{"formula": "HfS₆SnV", "sg": "Cm, no. 8", "case": "two-dimensional crystal, 2 layers", "xc": "DFT (LDA)", "maximum local spin moment [μ_B]": 0.920}
{"formula": "Pt₃Sb₂", "sg": "Ibam, no. 72", "xc": "rev-vdW-DF2", "density of states N(E) averaged over approximately EF ± 0.2 eV [states/eV per atom]": 0.308}